AlO in Imm2, #44, fixed GaO cell; PBEsol; S-wave velocity of the polycrystalline material 4.355 km/s; Debye temperature from elastic constants 581.8 K